crystal, case, theory, remark, relative energy (wurtzite phase = 0) [meV per formula unit]
"Zn-W co-doped h-BN-like GaN (12.5% Zn, 4.17% W of cation sites), constrained to be planar", "relaxed lattice parameters and positions (zero stress), one Ga40Zn6W2N48 SQS, no configurational averaging", LDA, not checked against measurements, 361.5
"h-BN-like Zn0.67Mg0.33O with 4.17% Ce and 4.17% compensating vacancies on the cation sublattice, constrained to be planar", "relaxed lattice parameters and positions (zero stress), one Zn28Mg16Ce2O48 SQS, no configurational averaging", r2SCAN+rVV10, not checked against measurements, 27.2
cation-deficient rocksalt Zn0.67Mg0.33O with 12.5% Sc and 6.25% compensating vacancies on the cation sublattice, "relaxed lattice parameters and positions (zero stress), one Zn23Mg16Sc6O48 SQS, no configurational averaging", PBEsol, the same calculation in r2SCAN+rVV10 missed its lab check, -88.5
Al-doped zinc-blende ZnO (8.33% of cation sites) with 4.17% compensating cation vacancies, "relaxed lattice parameters and positions (zero stress), one Zn42Al4O48 SQS, no configurational averaging", LDA, not checked against measurements, 17.4
"Li-Ti co-doped h-BN-like GaN (12.5% Li, 25% Ti of cation sites), constrained to be planar", "relaxed lattice parameters and positions (zero stress), one Ga30Ti12Li6N48 SQS, no configurational averaging", HSE06 on r2SCAN+rVV10 geometries, not checked against measurements, 180.3
zinc blende Al0.67Sc0.33N with Si on 2.08% of the cation sites and C on 2.08% of the anion sites, "stress-free, one quasi-random Al31Sc16SiCN47 cell", HSE06 on r2SCAN+rVV10 geometries, not checked against measurements, 103.3
"Ga-Y co-doped h-BN-like AlN (12.5% Ga, 12.5% Y of cation sites), constrained to be planar", "relaxed lattice parameters and positions (zero stress), one Al36Ga6Y6N48 SQS, no configurational averaging", LDA, not checked against measurements, 204.6
rock-salt phase of AlN containing 4.17 at.% Si (cation basis) and 4.17 at.% C (anion basis), "relaxed lattice parameters and positions (zero stress), one Al46Si2C2N46 SQS, no configurational averaging", r2SCAN+rVV10, this method missed its lab check, 355.1
zinc blende GaN with Ca on 33.3% of the cation sites and Nb on 16.7% of the cation sites, "stress-free, one quasi-random Ga24Ca16Nb8N48 cell", PBEsol, not checked against measurements, 42.3
rs-Al0.75Sc0.25N with 2.08 cation% Zn and 2.08 cation% Zr, "relaxed lattice parameters and positions (zero stress), one Al34Sc12ZrZnN48 SQS, no configurational averaging", PBEsol, the same calculation in r2SCAN+rVV10 missed its lab check, 83.2
layered hexagonal (held flat) ZnO with Na on 4.17% of the cation sites and compensating vacancies on 2.08% of the O sites, "stress-free, one quasi-random Zn46Na2O47 cell", PBEsol, not checked against measurements, 98.2
"Be-Ge co-doped h-BN-like GaN (16.7% Be, 16.7% Ge of cation sites), constrained to be planar", "relaxed lattice parameters and positions (zero stress), one Ga32Be8Ge8N48 SQS, no configurational averaging", r2SCAN+rVV10, not checked against measurements, 469.6
ZB AlN containing 8.33% indium and 8.33% yttrium (cation basis), "relaxed lattice parameters and positions (zero stress), one Al40In4Y4N48 SQS, no configurational averaging", HSE06 on r2SCAN+rVV10 geometries, not checked against measurements, 57.2
layered hexagonal (held flat) AlN with Be on 12.5% of the cation sites and Ti on 12.5% of the cation sites, "stress-free, one quasi-random Al36Be6Ti6N48 cell", r2SCAN+rVV10, not checked against measurements, 146.7
In-doped zinc-blende ZnO (12.5% of cation sites) with 6.25% compensating cation vacancies, "relaxed lattice parameters and positions (zero stress), one Zn39In6O48 SQS, no configurational averaging", r²SCAN, not checked against measurements, 27.1
zinc blende Al0.75Sc0.25N with Mg on 8.33% of the cation sites and Ti on 8.33% of the cation sites, "stress-free, one quasi-random Al28Sc12Ti4Mg4N48 cell", HSE06 on r2SCAN+rVV10 geometries, not checked against measurements, 118.6